compound  symmetry  case  functional  remark  result  expt.
PtNiAl3  Cm  Zn substituting for Al (next to 6 Al, 2 Ni and 3 Pt), under -0.5% of biaxial strain in the (11-20) plane, 1 in 18  r2SCAN meta-GGA  -  electronic density of states near the Fermi level (within about 0.4 eV) 0.236 states/eV per atom  -
HfTiO4  P2/c  (010) surface, 11.2 Å film  HSE06 hybrid DFT  -  ionization potential (IP) 8.75 eV  -
Sc3In2N5  C2/m  -  r2SCAN meta-GGA  -  heat of formation -1.25 eV/atom  -
LiPdGa2  Fm-3m  -  AM05  -  electronic density of states near the Fermi level (within about 0.4 eV) 0.250 states/eV per atom  -
L12 Pd3Fe(111) surface  -  slab thickness = 6.6 Å  SevenNet-0 (machine-learned potential)  -  surface energy 1.45 J m⁻²  -
In3GaSb4  P-43m  -  DFT (PBE)  doubtful  isotropic shear modulus μ (Hill approximation) 14.84 GPa; E_Hill 39.42 GPa; highest zone-center phonon frequency of the computed cell 176.4 cm⁻¹; ν (Hill average) 0.329; Vickers hardness (empirical model) 2.240 GPa; speed of sound (longitudinal, polycrystalline) 3.291 km s⁻¹  -
MgBC  P-6m2  neutral carbon-on-boron antisite (CB), 36-atom simulation cell  DFT (PBEsol)  -  average outward movement of the atoms coordinating the defect site -0.070 Å; largest atomic shift in the host crystal 0.086 Å  -
MoReS2Te2  Imm2  -  DFT (PBE)  -  electronic density of states near the Fermi level (within about 0.4 eV) 0.408 states/eV per atom  -
zinc-blende MgSe  F-43m  -  DFT (PBEsol)  -  computed largest E_g near the Fermi energy 2.525 eV; computed energy separation between the highest filled and lowest empty states 2.525 eV  band gap = 4.0 eV (zincblende)
SbNbS4  P2/m  -  PBE+D3(BJ)  -  unit cell dimension a 5.559 Å; unit cell dimension b 3.554 Å; length of lattice vector c 6.506 Å; ρ_calc 4.433 g/cm^3; nearest-neighbor distance averaged over all atoms 2.493 Å; interaxial angle β in the conventional cell 91.89 °  -
Li  Im-3m  -  DFT (PBE)  -  electronic density of states near the Fermi level (within about 0.4 eV) 0.486 states/eV per atom  -
Sn4Mg3CdO8  -  two-dimensional (2D) nanosheet  WC  doubtful  conduction band minimum below the vacuum level 3.00 eV  -
Sc2InN3  Immm  Ge substituting for N (site 1 of 2), 1 in 15  r2SCAN meta-GGA  -  ΔE_sub 6.22 eV  -
rock-salt BaS(110) surface  -  slab thickness = 6.8 Å  PBE0@PBE  -  computed minimum direct band gap 2.898 eV  bulk BaS (NaCl type, Fm-3m): smallest direct gap = 3.94 eV (single crystal, 2 K, direct gap at X point)
AgNO2  Imm2  two-dimensional (2D) nanosheet, layer number N = 1  optB88-vdW  -  conduction band minimum below the vacuum level 5.39 eV  -
InAlN2  P3m1  oxygen atom occupying a nitrogen lattice site (ON) (next to 3 Al and 1 In), 1 in every 18 substituted  LAK  doubtful: it includes the strain energy of another functional's geometry  ΔE_sub -1.32 eV  -
ZrHfO4(010) surface  Pmmn  slab thickness = 7.1 Å  r2SCAN meta-GGA  -  nearest-neighbor distance averaged over all atoms 2.012 Å; geometric slab thickness excluding atomic radii 5.663 Å; min. internuclear distance 1.982 Å  -
WGe2(110) surface  I4/mmm  slab thickness = 9.4 Å  DFT (PBE)  doubtful: it includes the strain energy of another functional's geometry  surface energy 1.61 J m⁻²  -
Nb4CN3  Pm-3m  -  MACE-MPA-0 (machine-learned potential)  -  bulk modulus K 319 GPa  -
TiS2  P-3m1  two-dimensional (2D) nanosheet, 2 layers thick  r²SCAN+rVV10  -  ionization potential (IP) 6.09 eV  -
zinc-blende CdSe  F-43m  -  DFT (PBE)  -  speed of sound (longitudinal, polycrystalline) 3.495 km s⁻¹; transverse wave speed c_T in a polycrystalline solid 1.674 km s⁻¹; elastic Debye temperature θ_D 180.7 K  CdSe (P63mc): longitudinal speed of sound = 3.57 km/s (single crystal, low temperature, resonant Brillouin scattering), transverse speed of sound = 1.54 km/s (single crystal, 300 K, piezoelectrically active shear mode), Debye temperature = 180 K
KInTe2(101) surface  I4/mcm  slab thickness = 8.5 Å  PET-MAD-S 1.6 (machine-learned potential)  -  surface energy 0.37 J m⁻²  -
In2Ga2SbP3  Cmm2  -  r²SCAN0  doubtful: it includes the strain energy of another functional's geometry  enthalpy of mixing ΔH_mix from the P-43m end members In4SbP3 and Ga4SbP3 23.86 meV per atom  -
V3Ta2NbC6  P-6  -  DFT-LDA  doubtful: it includes the strain energy of another functional's geometry  enthalpy of mixing ΔH_mix from the P-6 end members VTaC2 and VNbC2 1.430 meV per atom  -